ZnO (hexagonal, P63mc) with 6.25% V occupancy on the Zn site (2.6×10²¹ cm⁻³), neutral dopants arranged periodically, cell fixed to the undoped r2SCAN cell; r²SCAN (remark: not checked against measurements); change from spin-orbit coupling in the Fermi level's depth in the band (undoped host with as many electrons in rigid bands): 0.000 eV
InAlP2 (space group P-4m2) in which Zn replaces 3.12% of the In atoms (3.4×10²⁰ cm⁻³), neutral dopants arranged periodically in an ordered alloy, cell fixed to the undoped r2SCAN cell; r²SCAN (remark: not checked against measurements); change from spin-orbit coupling in the Fermi level's depth in the band (undoped host with as many holes in rigid bands): 0.024 eV
P6_3mc ZnO with a substitutional Ge_Zn concentration of 8.8×10²⁰ cm⁻³ (2.08% of Zn sites), ordered neutral dopants, r2SCAN lattice parameters of the pristine host, site symmetry 3m; r²SCAN (remark: not checked against measurements); change from spin-orbit coupling in the Fermi level's depth in the band (undoped host with as many electrons in rigid bands): 0.000 eV
AlAs (F-43m) with C on 6.25% of the As sites (1.4×10²¹ cm⁻³), periodic array of neutral dopants, at the undoped r2SCAN lattice; r²SCAN (remark: not checked against measurements); change from spin-orbit coupling in the Fermi level's depth in the band (undoped host with as many holes in rigid bands): 0.087 eV